Computed values

| compound | symmetry | case | functional | remark | result |
|---|---|---|---|---|---|
| Al1 Fe6 Ir1 | R-3m, #166 | - | DFT-PBEsol | - | formation energy -0.09 eV/atom |
| In2 N1 P1 | P3m1, #156 | P3m1 ordering, 38% unlike pairs | DFT-PBEsol | - | energy per atom referenced to the P3m1-ordered phase with 25% unlike pairs 8.070 meV per atom |
| tetragonal BTO | - | uniaxially strained by +1.2% along [110] | rigid-ion Morse (force field) | doubtful | E_strain 1.292 meV per atom; uniaxial tensile stress (negative in compression) 2.688 GPa |
| NiRhCu6 | P4/mmm | - | PET-OMat-S (machine-learned potential) | - | K_0 163 GPa |